Calculated properties

| Formula | Case | Functional | Remark | Log10 of the uptake rate on Cu(111) over that on SiO2 (150 °C) |
|---|---|---|---|---|
| pristine Cu(111) compared to a-SiO2 with a surface OH density of 4.1 per nm² | initial uptake of bis(hexafluoroacetylacetonato)copper with no inhibitor, precursor at 10 Pa | transition-state theory on rev-vdW-DF2//r²SCAN+rVV10 (no better than guessing on published processes) | this method missed its lab check on sticking probabilities; first steps on ideal surfaces, not a film's selectivity; one patch of a glass that a learned potential made; the slab has a lower form; this approach missed its lab check on selectivity; uptake on Cu(111) may be too high | 4.7 |